First-principles data

crystal, symmetry, case, method, remark, result
La8SnBi3Te4, R-3m, "neutral La vacancy (next to 3 Bi and 3 Te), 32-atom cell", r2SCAN meta-GGA, -, mean outward relaxation of the nearest neighbours around the defect -0.004 Å; maximum displacement of a host atom from its unrelaxed position 0.064 Å
Sc₂MgGeO₆, #146, "Y_Sc defect (site 1 of 2), 1-in-14 replacement", vdW-DF-cx, doubtful: it includes the strain energy of another functional's geometry, ΔE_sub 0.31 eV
Ge3Si2C, P3m1, "(11-20) surface, 9.2 Å film", GAM, doubtful: it includes the strain energy of another functional's geometry, surface energy σ 0.14 J/m2
InNiZrLi, #216, "Cu_Ni defect, 1-in-8 replacement", HSE06 hybrid DFT, doubtful, net spin magnetic moment per cell 0.492 μ_B; largest local spin magnetic moment μ_spin 0.062 μ_B
In2GaAs3, Cmc21, "(100) surface, 8.2 Å film", r²SCAN+D3(BJ), -, electron affinity (EA) 3.76 eV
Zn3Se2Te, I-4m2, -, r²SCAN+SOC, doubtful: it includes the strain energy of another functional's geometry, enthalpy of formation -0.73 eV/atom
LaCaN₄, #5, "Hf_Ca defect, 1-in-4 replacement", HSE06 hybrid DFT, -, electronic density of states near the Fermi level (within about 0.4 eV) 0.377 states/eV per atom
Sn₂In₂₂Pd₃Y₆, #3, middle dopant–dopant configuration, r2SCAN meta-GGA, -, minimum distance between the two tin atoms 4.484 Å
Pd₄SrSi, #51, -, r²SCAN+D3(BJ)-ATM, -, electronic density of states near the Fermi level (within about 0.4 eV) 0.325 states/eV per atom
Rh₅Nb, -, "slab model of the (100) surface, ~8 Å thick, outermost Nb replaced by Ta", DFT-LDA, -, vacuum work function 5.16 eV
Fe₂BaSe₄, #87, "(101) facet, 4.3 Å thin film", DFT (PBEsol), not the ground state; doubtful, electronic density of states near the Fermi level (within about 0.2 eV) 1.168 states/eV per atom
GaZn₂Ti₃, #123, "(110) facet, 7.9 Å thin film", DFT (PBEsol), -, surface energy σ 1.85 J/m2